Computed values

Task: estimate the LAK result for a substitutional Zn impurity at the Tl site (Zn_{Tl}) in rhombohedral TlIn (R-3m) (1 in 16) (remark: doubtful).
Answer: DOS near E_F (about ±0.4 eV) 0.642 states/eV per atom

Q: What does PET-OMat-S (machine-learned potential) give for hexagonal TiReSi (P-62m)?
A: The V/N is 14.5 A^3/atom.

Q: What does DFT-PBEsol give for trigonal Cd6S5Te (P3m1) (remark: doubtful)?
A: The polycrystalline shear modulus in the Voigt-Reuss-Hill approximation is 12.86 GPa, the polycrystalline Young's modulus (Hill) is 35.90 GPa, the elastic stiffness constant C11 is 73.31 GPa, the elastic stiffness constant C12 is 55.52 GPa, the elastic stiffness constant C13 is 41.86 GPa and the elastic stiffness constant C33 is 90.62 GPa.

Task: estimate the HSE06@PBE result for a nanosheet of 1T-tin diselenide (P-3m1) (4 layers).
Answer: theoretical bandgap energy 1.13 eV
In experiments on bulk SnSe2 (CdI2 type, P-3m1), the band gap is 1.03 eV (single crystal, 77 K, indirect, forbidden transitions, phonon energy ignored, optical absorption edge).

Task: estimate the DFT-PBE result for tetragonal Ga2AlAs2Sb (100) (I-4m2) (4.2 Å film).
Answer: ionization potential (IP) 4.97 eV

Q: What does PBE0@PBE give for Cd4S3Se (P3m1)?
A: The theoretical widest band gap in the vicinity of the Fermi level is 2.387 eV and the theoretical energy gap between occupied and unoccupied states is 2.387 eV.

Q: What does DFT-r2SCAN give for orthorhombic TiWO5 (100) (Pmn21) (7.6 Å film)?
A: The theoretical bandgap energy is 2.54 eV.

Q: What does DFT-r2SCAN give for orthorhombic Cd2HgSTe2 (010) (Imm2) (6.7 Å film)?
A: The ionization potential (IP) is 5.38 eV.